Simulation summary

When Ca4ZnO5 (space group I4/mmm) is calculated with PBE, the calculated density is 3.807 g/cc, the avg. NN distance rNN is 2.266 Å, the lattice constant a is 3.375 Å, the lattice parameter c is 23.42 Å and the average Ca-site bond length (6 nearest neighbors) is 2.386 Å.
When ZrTa (space group Cmmm) is calculated with r2SCAN, the formation energy from the elements is 0.19 eV/atom.